Calculated properties

hydroxylated alpha-phase Al<sub>2</sub>O<sub>3</sub>(1-102) carrying 4.1 on-top OH and 4.1 bridging OH per nm², etch step *Al + *OH + HCl(g) + H2O(g) → *Al-Cl + H2O(g) + H2O(g) (HCl turning OH into H2O, with H2O as the proton's relay), cell area 1.22 nm²; r²SCAN+rVV10 (remark: not checked against measurements; a better way to the gas may need less; no saddle was found; the barrier from the intact adsorbed state is unknown; the path is probably at a poor site); overall E<sub>a</sub> (max. rise from any state to a later one, incl. desorption): 2.32 eV
α-cristobalite SiO<sub>2</sub>(101) with single silanols (one OH per surface Si) at 4.9 per nm², reaction O-Mn(iPr-amd)* + HCOOH → O-Mn(O2CH)* + HiPr-amd (co-reactant's ligand exchange; following O-H* + Mn(iPr-amd)2 → O-Mn(iPr-amd)* + HiPr-amd; the grafted Mn is bonded to one O and one OH of the surface; iPr-amd = N,N'-diisopropylacetamidinato), 1.63 nm² supercell; ωB97M-V//r²SCAN+rVV10 (remark: r2SCAN+rVV10 missed its lab check on barriers; no saddle was found; the barrier from the intact adsorbed state is unknown); effective energy barrier including the desorption step (largest climb from any state to any later state): 1.66 eV